hexagonal ditungsten trinitride; r²SCAN+rVV10; crystal density: 12.22 g/cm^3; formation energy ΔE_cp relative to the most competing phases: 380 meV atom⁻¹; cohesive energy E_c: 6.48 eV atom⁻¹; total DOS at the Fermi energy: 0.37 per eV per atom
ThNi₂O₄ (P4/nmm); r²SCAN+U; crystal density: 8.38 g/cm^3; formation energy ΔE_cp relative to the most competing phases: 139 meV atom⁻¹
Pb2TaF9 (P213); r²SCAN+rVV10; crystal density: 5.63 g/cm^3; formation energy ΔE_cp relative to the most competing phases: 89 meV atom⁻¹; cohesive energy E_c: 4.86 eV atom⁻¹
AgScSi (F4̄3m); r²SCAN+rVV10; crystal density: 5.08 g/cm^3; formation energy ΔE_cp relative to the most competing phases: 214 meV atom⁻¹; cohesive energy E_c: 4.45 eV atom⁻¹